Simulation summary

Calculations on monoclinic RbAcTiSe4 (#11) with r2SCAN+rVV10 yield an average QTAIM charge of Rb of 0.83 e, an average QTAIM charge of Ac of 2.02 e, an average QTAIM charge of Ti of 1.65 e and an average QTAIM charge of Se of -1.12 e.

Calculations on tetragonal CaCuAgGe2 (#119) with DFT (r2SCAN) yield an average QTAIM charge of Ca of 1.42 e, an average QTAIM charge of Cu of -0.07 e, an average QTAIM charge of Ag of -0.33 e and an average QTAIM charge of Ge of -0.51 e.

Calculations on rhombohedral Y3Ir7Ga2 (#166) with DFT (r2SCAN) yield an average QTAIM charge of Y of 1.78 e, an average QTAIM charge of Ir of -0.90 e and an average QTAIM charge of Ga of 0.48 e.

Calculations on cubic ZrPtAgIn (#216) with DFT (r2SCAN) yield an average QTAIM charge of Zr of 1.69 e, an average QTAIM charge of Pt of -1.60 e, an average QTAIM charge of Ag of -0.48 e and an average QTAIM charge of In of 0.39 e.

With r2SCAN+rVV10, we obtain for monoclinic K2TiSe3 (#15) an average QTAIM charge of K of 0.82 e, an average QTAIM charge of Ti of 1.70 e and an average QTAIM charge of Se of -1.11 e.

With DFT (r2SCAN), we obtain for monoclinic Sr6RhAu3 (#14) an average QTAIM charge of Sr of 1.25 e, an average QTAIM charge of Rh of -2.28 e and an average QTAIM charge of Au of -1.73 e.

With DFT (r2SCAN), we obtain for tetragonal TaPd15Sn4 (#123) an average QTAIM charge of Ta of 1.65 e, an average QTAIM charge of Pd of -0.33 e and an average QTAIM charge of Sn of 0.84 e.

Calculations on SrZnAsBr (R-3m) with r2SCAN+rVV10 yield an average QTAIM charge of Sr of 1.49 e, an average QTAIM charge of Zn of 0.56 e, an average QTAIM charge of As of -1.27 e and an average QTAIM charge of Br of -0.78 e.

Calculations on monoclinic Ba2Sr3Ca5 (#15) with DFT (r2SCAN) yield an average QTAIM charge of Ba of 0.53 e, an average QTAIM charge of Sr of 0.37 e and an average QTAIM charge of Ca of -0.43 e.

With r2SCAN+rVV10, we obtain for monoclinic Rb(NH3)2Br (#15) an average QTAIM charge of Rb of 0.86 e, an average QTAIM charge of N of -1.18 e, an average QTAIM charge of H of 0.38 e and an average QTAIM charge of Br of -0.78 e.

Calculations on monoclinic CsRb3Cd2Pb2 (#6) with DFT (r2SCAN) yield an average QTAIM charge of Cs of 0.64 e, an average QTAIM charge of Rb of 0.70 e, an average QTAIM charge of Cd of -0.27 e and an average QTAIM charge of Pb of -1.10 e.

Calculations on tetragonal FeNi2Rh9 (#123) with DFT (r2SCAN) yield an average QTAIM charge of Fe of 0.79 e, an average QTAIM charge of Ni of 0.28 e and an average QTAIM charge of Rh of -0.15 e.